Computed values

HSE06 gives the H-decorated O vacancy close to the interface of HfO2 on Si(001) (2.7 Å from the upper (001) face of Si, interface 1, into amorphous HfO2) (remark: one site in one model; a nearby site is lower; a lower state of another sort isn't counted; a lower structure may be missing; the passivant doesn't stay bonded at the defect; includes a wider rearrangement of the stack; its depth differs with its charge; not checked against measurements) a H binding energy (positive if bound) relative to interstitial H 6.9 Å into amorphous HfO2, Fermi level at the VBM of Si of -0.13 eV.